Calculated properties

Compound, System, Method, Remark, EFS relative to neutral DB + H₂O(g) [eV]
a Ge dangling bond (backed by three Ge) near the interface of GeO2 on Ge(001), "1.5 Å into the Ge from interface 2, total charge 0, reaction: Ge• + H2O → Ge-OH + H", r2SCAN+rVV10, one path at one site in one model; the end is hardly a minimum; not checked against measurements, 1.21
a Ge dangling bond (backed by three Si) near the interface of SiO2 on relaxed Si0.75Ge0.25(001), "0.5 Å into the Si0.75Ge0.25 from interface 2, total charge 0, reaction: Ge• + H2O → Ge-OH + H", DFT-HSE06, "one path at one site in one model; the released atom ends up bonded, not free; the products have a lower arrangement; not checked against measurements", 1.27
Si dangling bond with two Si and one O back bonds near the Si(001)/HfSiO₄ interface, "0.7 Å into the Si from interface 1, the upper (001) face of Si against HfSiO4, total charge 0, reaction: Si• + H2O → Si-OH + H", HISS, "one path at one site in one model; the released atom ends up bonded, not free; not checked against measurements", -0.63